Calculated properties

transition state of the gas-phase reaction CoCp2 + SiH(NH2)3 → CoHCp + Si(NH2)3(cyclo[CHCHCHCHCH]), doublet path; second reactant: a molecular model of a hydride on nitride; surface modeled: silicon nitride by ωB97X-D3(BJ) (remark: another of the model's groups binds in the highest saddle, which may lie too low) -> C-Si Mayer bond order (additional bond between the two reactants) 0.13, total Hirshfeld charge on the first reactant's atoms -0.12 e, net spin population on the first reactant's atoms 0.96
manganese diffusion along the coincidence-site-lattice interface between copper (111) and titanium-terminated TiN(111), 4:3 heterointerface supercell, azimuthal angle 30°, misfit strain of -2.4% and -2.4% accommodated in TiN by RPBE (remark: the same calculation in r2SCAN missed its lab check; an idealized interface; may depend on the cell's width) -> energy of the Mn interstitial or interstitialcy above the most stable state of Mn there 0.67 eV